cubic potassium tantalate (Pm-3m), cubic perovskite, uniaxial tension along [110], lateral stresses relaxed by DFT (r2SCAN) (remark: not checked against measurements; run without spin, though a magnetic state lies lower at the highest stress; in r2SCAN an instability sets in before the peak) => critical engineering strain εc at peak tensile stress 37.5 %
hexagonal silicon carbide (P63mc), 6H, tensile loading ∥ [0001], uniaxial stress state by DFT (r2SCAN) (remark: not checked against measurements) => critical engineering strain εc at peak tensile stress 15 %
ZrAl3 (I4/mmm), D023 structure, in tension along [110], other stresses relaxed by RPBE (remark: not checked against measurements) => critical engineering strain εc at peak tensile stress 17.5 %
cubic hafnium carbide (Fm-3m), under uniaxial tension along [110], all other stress components relaxed by RPBE (remark: not checked against measurements; in r2SCAN an instability sets in before the peak) => critical engineering strain εc at peak tensile stress 27.5 %